DFT results

Within a calculation of effective masses (r²SCAN on HSE06's structure, without spin-orbit coupling), Mg4ScPS4 in Cm is found to have a direction-averaged hole mass of 0.34 m0, a conduction-band density of states effective mass of 0.71 m0, an electron effective mass in the lightest direction of 0.19 m0, a splitting between the lowest and next conduction bands at the conduction band minimum of 0.61 eV, a m*_DOS,h of 0.59 m0 and a m_h* along the lightest direction of 0.18 m0.
MgCN₂ in R3̄m was studied in r²SCAN, averaged at 300 K, where its direction-averaged hole mass equals 1.593 m0.
Within r²SCAN, averaged at 300 K, Na₂Sb₄O₇ in C2/c is found to have a direction-averaged hole mass of 2.10 m0.
Within r²SCAN, averaged at 300 K, InSCl in R-3m is found to have a direction-averaged hole mass of 1.54 m0.
CsYO₂ in P6₃/mmc was studied in a calculation of effective masses (r²SCAN on HSE06's structure, without spin-orbit coupling), where its direction-averaged hole mass equals 1.89 m0, its conduction-band density of states effective mass equals 1.19 m0, its electron effective mass in the lightest direction equals 0.41 m0, its largest principal value of the conduction-band effective mass tensor equals 0.78 m0, its splitting between the lowest and next conduction bands at the conduction band minimum equals 0.61 eV and its m*_DOS,h equals 2.08 m0.
TlAgS in Pnma was studied in r²SCAN+rVV10, averaged at 300 K, where its direction-averaged hole mass equals 0.79 m0.
InGaS₃ in R3m was studied in r²SCAN, averaged at 300 K, where its direction-averaged hole mass equals 1.69 m0.
CdI₂ in P4₂/nmc was studied in r²SCAN, averaged at 300 K, where its direction-averaged hole mass equals 1.58 m0.
Within r²SCAN, averaged at 300 K, Ba₄Sb₂O in I4mm is found to have a direction-averaged hole mass of 0.39 m0.
In₃P₂SI in Pmn2₁ was studied in r²SCAN+rVV10, averaged at 300 K, where its direction-averaged hole mass equals 0.91 m0.
Cd2ScAsO6 in R-3 was studied in a calculation of effective masses (r²SCAN on HSE06's structure, without spin-orbit coupling), where its direction-averaged hole mass equals 2.50 m0, its conduction-band density of states effective mass equals 0.31 m0, its electron effective mass in the lightest direction equals 0.31 m0, its largest principal value of the conduction-band effective mass tensor equals 0.35 m0, its splitting between the lowest and next conduction bands at the conduction band minimum equals 2.36 eV and its m*_DOS,h equals 3.96 m0.
YZnSnH in P3m1 was studied in r²SCAN, averaged at 300 K, where its direction-averaged hole mass equals 0.14 m0.
Within r²SCAN, averaged at 300 K, BaBi2O4 in C2/m is found to have a direction-averaged hole mass of 2.16 m0.
Within r²SCAN, averaged at 300 K, Ca₂InNbO₆ in P2₁/c is found to have a direction-averaged hole mass of 4.56 m0.
CaSnN₂ in I4̄2d was studied in a calculation of effective masses (r²SCAN on HSE06's structure, without spin-orbit coupling), where its direction-averaged hole mass equals 1.35 m0, its conduction-band density of states effective mass equals 0.28 m0, its electron effective mass in the lightest direction equals 0.23 m0, its largest principal value of the conduction-band effective mass tensor equals 0.32 m0, its splitting between the lowest and next conduction bands at the conduction band minimum equals 2.80 eV and its m*_DOS,h equals 2.64 m0.
PdPtCl₆ in P1̄ was studied in r²SCAN+rVV10, averaged at 300 K, where its direction-averaged hole mass equals 1.89 m0.
rhombohedral LaAlO₃ was studied in r²SCAN, averaged at 300 K, where its direction-averaged hole mass equals 1.80 m0.
CsAgTe in P6₃/mmc was studied in r²SCAN+rVV10, averaged at 300 K, where its direction-averaged hole mass equals 0.39 m0.
CaTiN₂ in Pmmn was studied in a calculation of effective masses (r²SCAN on HSE06's structure, without spin-orbit coupling), where its direction-averaged hole mass equals 0.63 m0, its conduction-band density of states effective mass equals 1.14 m0, its electron effective mass in the lightest direction equals 0.21 m0, its splitting between the lowest and next conduction bands at the conduction band minimum equals 1.71 eV, its r²SCAN hole DOS mass m_dh equals 0.85 m0 and its m_h* along the lightest direction equals 0.45 m0.
LaAcO₂Te in I4mm was studied in r²SCAN, averaged at 300 K, where its direction-averaged hole mass equals 0.61 m0.
MgSb₂O₄ in P2₁/c was studied in r²SCAN, averaged at 300 K, where its direction-averaged hole mass equals 2.07 m0.
CaSnI₄ in Pmm2 was studied in r²SCAN, averaged at 300 K, where its direction-averaged hole mass equals 0.62 m0.
CdMn₂Br₆ in P3̄1m was studied in r²SCAN+U+rVV10, averaged at 300 K, where its direction-averaged hole mass equals 3.55 m0.
CuSbTe₂ in P6₃mc was studied in a calculation of effective masses (r²SCAN on HSE06's structure, without spin-orbit coupling), where its direction-averaged hole mass equals 0.648 m0, its conduction-band density of states effective mass equals 0.517 m0, its electron effective mass in the lightest direction equals 0.12 m0, its largest principal value of the conduction-band effective mass tensor equals 0.27 m0, its splitting between the lowest and next conduction bands at the conduction band minimum equals 0.75 eV and its m*_DOS,h equals 3.546 m0.